With r2SCAN, we obtain for a neutral Se vacancy (next to 2 Pd and 1 Sn) in Pd2SnTe3Se3 (space group Cm) (27-atom cell, from the pure elements) (remark: doubtful: it includes the strain energy of another functional's geometry) a formation energy of 0.87 eV. With PBEsol, we obtain for CuRhAl3 (space group P3m1) a calculated band gap of 0.00 eV.